monoclinic Cu₂SiS₃ in Cc, monoclinic, free holes | r²SCAN with spin–orbit coupling | Seebeck coefficient S at T = 300 K and doping concentration 1e+18 cm⁻³ 632 uV/K | Seebeck coefficient S at T = 300 K and doping concentration 1e+19 cm⁻³ 435 uV/K | Seebeck coefficient S at T = 300 K and doping concentration 1e+20 cm⁻³ 247 uV/K | Seebeck coefficient S at T = 300 K and doping concentration 1e+21 cm⁻³ 97 uV/K
GeIrTe in P21/c, holes | HSE06 with spin–orbit coupling | Seebeck coefficient S at T = 300 K and doping concentration 1e+18 cm⁻³ 516 uV/K | Seebeck coefficient S at T = 300 K and doping concentration 1e+19 cm⁻³ 322 uV/K | Seebeck coefficient S at T = 300 K and doping concentration 1e+20 cm⁻³ 150 uV/K | Seebeck coefficient S at T = 300 K and doping concentration 1e+21 cm⁻³ 54 uV/K
Ca2InAlS5 in Cmc21, electrons | r²SCAN with spin–orbit coupling | Seebeck coefficient S at T = 300 K and doping concentration 1e+18 cm⁻³ -567 uV/K | Seebeck coefficient S at T = 300 K and doping concentration 1e+19 cm⁻³ -370 uV/K | Seebeck coefficient S at T = 300 K and doping concentration 1e+20 cm⁻³ -182 uV/K | Seebeck coefficient S at T = 300 K and doping concentration 1e+21 cm⁻³ -40 uV/K
Ba4AgSb3O12 in Im-3m, electrons | r²SCAN with spin–orbit coupling (remark: The undoped crystal's own electrons and holes change the coefficient by 10 μV/K or more up to 10¹⁸ per cm³ at 600 K and up to 10¹⁹ at 900 K, and the second set's often at heavier doping and lower temperature too. Those values hang on the gap, and on giving electrons and holes the same relaxation time. r2SCAN usually makes a gap too narrow. HSE06 gives these bands a gap of 1.23 eV) | Seebeck coefficient S at T = 300 K and doping concentration 1e+18 cm⁻³ -322 uV/K | Seebeck coefficient S at T = 300 K and doping concentration 1e+19 cm⁻³ -143 uV/K | Seebeck coefficient S at T = 300 K and doping concentration 1e+20 cm⁻³ -38 uV/K
monoclinic Y₂O₃, free holes | HSE06 with spin–orbit coupling | Seebeck coefficient S at T = 300 K and doping concentration 1e+18 cm⁻³ 692 uV/K | Seebeck coefficient S at T = 300 K and doping concentration 1e+19 cm⁻³ 495 uV/K | Seebeck coefficient S at T = 300 K and doping concentration 1e+20 cm⁻³ 307 uV/K | Seebeck coefficient S at T = 300 K and doping concentration 1e+21 cm⁻³ 152 uV/K
Cu₂MoO₄ in Fddd, orthorhombic, CB electrons | r²SCAN with spin–orbit coupling | Seebeck coefficient S at T = 300 K and doping concentration 1e+18 cm⁻³ -704 uV/K | Seebeck coefficient S at T = 300 K and doping concentration 1e+19 cm⁻³ -506 uV/K | Seebeck coefficient S at T = 300 K and doping concentration 1e+20 cm⁻³ -310 uV/K | Seebeck coefficient S at T = 300 K and doping concentration 1e+21 cm⁻³ -130 uV/K
Sr₂Cu₂ZrS₅ in C2/m, monoclinic, CB electrons | HSE06 with spin–orbit coupling | Seebeck coefficient S at T = 300 K and doping concentration 1e+18 cm⁻³ -459 uV/K | Seebeck coefficient S at T = 300 K and doping concentration 1e+19 cm⁻³ -266 uV/K | Seebeck coefficient S at T = 300 K and doping concentration 1e+20 cm⁻³ -110 uV/K | Seebeck coefficient S at T = 300 K and doping concentration 1e+21 cm⁻³ -31 uV/K
GaAlO₃ in Pna2₁, orthorhombic, free holes | HSE06 with spin–orbit coupling (remark: The holes are so heavy that they may hop rather than move in bands, which the calculation assumes) | Seebeck coefficient S at T = 300 K and doping concentration 1e+18 cm⁻³ 776 uV/K | Seebeck coefficient S at T = 300 K and doping concentration 1e+19 cm⁻³ 578 uV/K | Seebeck coefficient S at T = 300 K and doping concentration 1e+20 cm⁻³ 379 uV/K | Seebeck coefficient S at T = 300 K and doping concentration 1e+21 cm⁻³ 180 uV/K
Ag₃PS₄ in Pmn2₁, orthorhombic, free holes | r²SCAN with spin–orbit coupling | Seebeck coefficient S at T = 300 K and doping concentration 1e+18 cm⁻³ 514 uV/K | Seebeck coefficient S at T = 300 K and doping concentration 1e+19 cm⁻³ 318 uV/K | Seebeck coefficient S at T = 300 K and doping concentration 1e+20 cm⁻³ 142 uV/K | Seebeck coefficient S at T = 300 K and doping concentration 1e+21 cm⁻³ 44 uV/K
C₂H₈Li₂N₁₀O₃ in P1̄, triclinic, CB electrons | HSE06 with spin–orbit coupling (remark: The electrons are so heavy that they may hop rather than move in bands, which the calculation assumes) | Seebeck coefficient S at T = 300 K and doping concentration 1e+18 cm⁻³ -678 uV/K | Seebeck coefficient S at T = 300 K and doping concentration 1e+19 cm⁻³ -479 uV/K | Seebeck coefficient S at T = 300 K and doping concentration 1e+20 cm⁻³ -281 uV/K | Seebeck coefficient S at T = 300 K and doping concentration 1e+21 cm⁻³ -81 uV/K
koettigite (Zn₃(AsO₄)₂·8H₂O), CB electrons | HSE06 with spin–orbit coupling | Seebeck coefficient S at T = 300 K and doping concentration 1e+18 cm⁻³ -388 uV/K | Seebeck coefficient S at T = 300 K and doping concentration 1e+19 cm⁻³ -198 uV/K | Seebeck coefficient S at T = 300 K and doping concentration 1e+20 cm⁻³ -60 uV/K
Ba₃HfF₁₀ in Cmcm, orthorhombic, free holes | r²SCAN with spin–orbit coupling (remark: The holes are so heavy that they may hop rather than move in bands, which the calculation assumes) | Seebeck coefficient S at T = 300 K and doping concentration 1e+18 cm⁻³ 773 uV/K | Seebeck coefficient S at T = 300 K and doping concentration 1e+19 cm⁻³ 574 uV/K | Seebeck coefficient S at T = 300 K and doping concentration 1e+20 cm⁻³ 376 uV/K | Seebeck coefficient S at T = 300 K and doping concentration 1e+21 cm⁻³ 184 uV/K
CdBeS₂ in P4̄m2, tetragonal, CB electrons | r²SCAN with spin–orbit coupling | Seebeck coefficient S at T = 300 K and doping concentration 1e+18 cm⁻³ -319 uV/K | Seebeck coefficient S at T = 300 K and doping concentration 1e+19 cm⁻³ -140 uV/K | Seebeck coefficient S at T = 300 K and doping concentration 1e+20 cm⁻³ -38 uV/K
ordered GeSe₀.₅S₀.₅ in P2₁/m, monoclinic, CB electrons | r²SCAN with spin–orbit coupling (remark: The undoped crystal's own electrons and holes change the coefficient by 10 μV/K or more up to 10¹⁸ per cm³ at 900 K, and the second set's often at heavier doping and lower temperature too. Those values hang on the gap, and on giving electrons and holes the same relaxation time. r2SCAN usually makes a gap too narrow. HSE06 gives these bands a gap of 1.52 eV) | Seebeck coefficient S at T = 300 K and doping concentration 1e+18 cm⁻³ -574 uV/K | Seebeck coefficient S at T = 300 K and doping concentration 1e+19 cm⁻³ -379 uV/K | Seebeck coefficient S at T = 300 K and doping concentration 1e+20 cm⁻³ -199 uV/K | Seebeck coefficient S at T = 300 K and doping concentration 1e+21 cm⁻³ -51 uV/K
CaIn2F8 in C2/m, electrons | HSE06 with spin–orbit coupling | Seebeck coefficient S at T = 300 K and doping concentration 1e+18 cm⁻³ -422 uV/K | Seebeck coefficient S at T = 300 K and doping concentration 1e+19 cm⁻³ -230 uV/K | Seebeck coefficient S at T = 300 K and doping concentration 1e+20 cm⁻³ -78 uV/K
CaCrO4 in Cmcm, holes | HSE06 with spin–orbit coupling | Seebeck coefficient S at T = 300 K and doping concentration 1e+18 cm⁻³ 694 uV/K | Seebeck coefficient S at T = 300 K and doping concentration 1e+19 cm⁻³ 496 uV/K | Seebeck coefficient S at T = 300 K and doping concentration 1e+20 cm⁻³ 298 uV/K | Seebeck coefficient S at T = 300 K and doping concentration 1e+21 cm⁻³ 114 uV/K